Computed values

Al₃AgNi₂ in P4/mmm, tetragonal | HSE12 | density of states within about 0.2 eV of the Fermi energy: 0.216 states/eV per atom
In₂Sc₂N in R-3m, rhombohedral | r2SCAN+rVV10 | density of states within about 0.2 eV of the Fermi energy: 0.543 states/eV per atom
Zn₇HgS₆Te₂ in P3m1, trigonal | PBEsol (remark: doubtful) | κph ∥ c at 300 K: 2.096 W/(m·K)
Cu3TaS4 in P-43m | revTPSS | formation enthalpy: -0.38 eV/atom
CsSbBr₆ in R-3, rhombohedral, in the CsSbCl₆ lattice | HISS | computed minimum direct energy gap: 2.742 eV
Ca₅Sr₃As₄ in C2, monoclinic | r2SCAN | volume per atom: 29.5 Å³/atom
Ta2VCN2 in Pm | HSE03+SOC | volume per atom: 10.7 Å³/atom
Ga₂In₂PAs₃ in R3m, rhombohedral, (10-10) biaxial strain, ε = +3% | PET-OMAD-S (machine-learned potential) | lowest Γ-point phonon frequency excluding acoustic modes (imaginary reported as negative): 37.00 cm^-1
HfMnF₆ in P-1, triclinic | PBEsol | formation enthalpy: -3.21 eV/atom
Ti₂SiGe in Cmmm, orthorhombic | PBEsol | density of states within about 0.2 eV of the Fermi energy: 0.604 states/eV per atom
Zr₃SeS₅ in R3, rhombohedral, (0001) biaxial strain, ε = -1% | PET-OMAD-S+D3(BJ) (machine-learned potential) | volume per atom: 20.5 Å³/atom
K3Au3P2 in R-3m | r2SCAN+D4 (remark: doubtful) | effective mass of electrons: 0.31 m_0
BaTiAs2O8 in P-3 | MACE-MPA-0+D3(BJ) (machine-learned potential) | volume per atom: 14.6 Å³/atom
Rb2KInBr4 in P2/m, +2% uniaxial strain along [001] | GLLB-SC | computed minimum direct energy gap: 5.383 eV
Nb₂SeS₃ in Cm, monoclinic | HSE06+D3(BJ) | density of states within about 0.4 eV of the Fermi energy: 0.460 states/eV per atom
Ba2SrAl2As4 in C2/m | r2SCAN | mass density: 4.649 g cm⁻³ | mean nearest-neighbour (NN) spacing: 2.716 Å | a-axis lattice constant: 16.40 Å | lattice parameter b: 4.193 Å | unit-cell edge length c: 7.964 Å | conventional unit cell angle β: 111.0 °
RuHfIBr₅ in Cm, monoclinic | PET-MAD-S 1.6+D3(BJ) (machine-learned potential) | formation enthalpy: -1.28 eV/atom
GeSi₂ in P3m1, trigonal, under uniaxial strain of +2.4% in the [0001] direction, other dimensions fixed | WC | computed bandgap energy: 0.39 eV
Ti₂PbSnO₆ in I4mm, tetragonal | HSE06 (remark: doubtful: it includes the strain energy of another functional's geometry) | mixing energy relative to PbTiO₃ and SnTiO₃ in the P4mm structure: -4.822 meV/atom
Al₆PSb₅ in Pmm2, orthorhombic | PET-OMat-S (machine-learned potential) | Voigt–Reuss–Hill shear modulus: 30.06 GPa | aggregate Young's modulus Y (VRH): 75.63 GPa | Poisson's ratio (Hill): 0.258 | HV (empirical estimate): 4.539 GPa | vL (polycrystal): 4.860 km/s | polycrystalline transverse sound velocity: 2.775 km/s
PtNiV₁₀ in P-1, triclinic | HSE12 (remark: doubtful: the cell and its end members may not have kept one structure) | mixing energy relative to V₅Pt and V₅Ni in the C2/m structure: -1.389 meV/atom
LaCuZn2Ge in Fmm2 | HSE06 | volume per atom: 19.2 Å³/atom
Mo₄Ta in I4/m, tetragonal, (001) biaxial strain, ε = +3.6% | OFR2 | volume per atom: 16.6 Å³/atom
Sn₃Si₄Ge₂C₃ in Cm, monoclinic | LDA | volume per atom: 17.7 Å³/atom